First-principles data

compound, space group, method, shear elastic modulus [GPa], E [GPa]
Mg3SSe2, "Cc, No. 9", r2SCAN+rVV10, 18, 49
praseodymium chromium thorium nitride (PrCrThN3), "Imm2, No. 44", r2SCAN+rVV10, 114, 284
GeIn2N4Zn, "Pc, No. 7", DFT-r2SCAN, 74, 193
lanthanum iridium oxide (La6IrO12), "R-3, No. 148", r2SCAN+rVV10, 53, 140
protactinium boride (PaB12), "Fm-3m, No. 225", DFT-r2SCAN, 232, 530
Lu8CuGe3O20, P1, DFT-r2SCAN, 55, 137
La6PtAg5 intermetallic, "Cmmm, No. 65", DFT-r2SCAN, 15, 43
DyCd3 intermetallic, "Cmcm, No. 63", DFT-r2SCAN, 26, 70